Computed values

According to HSE06, WCuAl4 (space group P4/mmm, tetragonal) (remark: doubtful: it includes the strain energy of another functional's geometry) has a formation energy of 0.2 eV atom⁻¹. According to RPA@PBEsol, VW2S4 (space group C2/m, monoclinic) (remark: doubtful: it includes the strain energy of another functional's geometry) has a formation energy of -0.8 eV atom⁻¹. At the r2SCAN level, Mg3Al2O6 (space group R3m) shows a formation energy of -3.0 eV atom⁻¹. According to r2SCAN+SOC, LuTi2Al3Ga (space group Fmm2, orthorhombic) has a formation energy of -0.5 eV atom⁻¹. According to r2SCAN+D3(BJ), Cu2HgGeS3Te (space group Cm, monoclinic) has a formation energy of -0.3 eV atom⁻¹. At the PBEsol level, HfVGe (space group P4/nmm, tetragonal) shows a formation energy of -0.7 eV atom⁻¹. According to PBEsol, Ca2Mg2PAsI2 (space group P2/m, monoclinic) has a formation energy of -1.2 eV atom⁻¹. At the AM05 level, Mg3Hg3Se5Te (space group P3m1, trigonal) shows a formation energy of -0.7 eV atom⁻¹.